Calculated properties

[the study of adsorption in BEEF-vdW (on RPBE's structures)] orthorhombic PdSe2, (001) surface plane, slab: large: standard deviation of the oxygen adsorption energy over the BEEF-vdW ensemble = 0.19 eV, BEEF-vdW ensemble standard deviation of the CO adsorption energy = 0.04 eV, BEEF-vdW ensemble spread of the difference between the O* and CO* binding energies = 0.19 eV
[the study of adsorption in BEEF-vdW (on RPBE's structures)] B19 PtTi (space group Pmma, orthorhombic), (001) surface plane: standard deviation of the oxygen adsorption energy over the BEEF-vdW ensemble = 0.22 eV
[the study of adsorption in BEEF-vdW (on RPBE's structures)] Pd2Te (space group Pnma), (100) surface, slab: large: standard deviation of the oxygen adsorption energy over the BEEF-vdW ensemble = 0.40 eV
[the study of adsorption in BEEF-vdW (on RPBE's structures)] Zr3Mg (space group Pm-3m, cubic), (100) surface plane: standard deviation of the oxygen adsorption energy over the BEEF-vdW ensemble = 0.33 eV